Computed values

Within rev-vdW-DF2//r²SCAN+rVV10, the removal of one surface atom as SiCl(g) on HCl-covered Si(111)-(2×2) adatom–rest-atom reconstruction (2.0 HCl per nm², starting from the bare surface) (1.53 nm² surface cell) (remark: not checked against measurements; a rebuilt layer, which a real surface needn't reach; an upper bound) is found to have a removal energy (at the easiest site found, with any ligands taken from the surface) of 4.61 eV.
Within RPBE//r²SCAN+rVV10, the removal of one surface atom as AsCl3(g) on Cl adsorbed on clean In0.5Ga0.5As(110), coverage 11.0 nm⁻² (1.46 nm² surface cell) (remark: not checked against measurements; a rebuilt layer, which a real surface needn't reach; an upper bound; the alloy is an ordered stand-in) is found to have a removal energy (at the easiest site found, with any ligands taken from the surface) of 0.66 eV.
The removal of one surface atom as GeBr4(g) on Br-substituted rutile GeO2(110) (initially bare, 2.8 O/nm² replaced, 2 Br per O) (1.07 nm² surface cell) was studied in RPBE//r²SCAN+rVV10 (remark: not checked against measurements; an upper bound; sensitive to the slab's thickness), where its removal energy (at the easiest site found, with any ligands taken from the surface) equals -1.40 eV.
The removal of one surface atom as RuF4(g) on Ru(10-10) + 8.7 F/nm² (adsorbed on the bare surface) (0.92 nm² surface cell) was studied in r²SCAN+rVV10 (remark: not checked against measurements; an upper bound; its electronic state is in doubt; r2SCAN+rVV10's magnetism here may be an artefact), where its removal energy (at the easiest site found, with any ligands taken from the surface) equals 7.08 eV.